{"formula": "AuPd3In4", "sg": "#156", "xc": "GGA-PBE", "D(E) averaged from about 0.2 eV below to about 0.2 eV above EF [states/eV per atom]": 0.412}
{"formula": "Ga4AlAs4Sb", "sg": "Imm2", "case": "-3.6% uniaxial strain along [001]", "xc": "GGA-PBE", "energy difference ΔE with respect to the unstrained lattice [meV per atom]": 6.695, "stress along the uniaxial loading direction (positive for tension) [GPa]": -2.291}
{"formula": "CaPbSn2O6", "sg": "Pmm2", "case": "at 2.5 GPa", "xc": "GGA-PBE", "remark": "doubtful", "harmonic average of the effective mass of holes over crystal directions [m_e]": 1.931}
{"formula": "GeSi3O8", "sg": "P2/m", "case": "+3% biaxial strain in the (001) plane", "xc": "SevenNet-l3i5 (machine-learned potential)", "mean atomic volume [Å³ per atom]": 9}